* B4CCeTa4 (Immm): DFT (PBE) density 12.19 g/cm³, energy above competing phases 178 meV/atom, cohesive energy 7.50 eV/atom, states at Fermi level 0.44 per eV per atom
* HfNbTe (P4/nmm): r2SCAN+rVV10 formation energy -0.55 eV per atom
* RbAuBr2 (I4/mcm): r2SCAN+rVV10 volume 33.0 Å³ per atom
* MgO6ScV2 (P1): r2SCAN+U formation energy -2.95 eV per atom